HSEsol run on TiNbMoCu [F-43m] finished: lowest optical phonon at the zone centre (negative if imaginary) = 181.2 cm⁻¹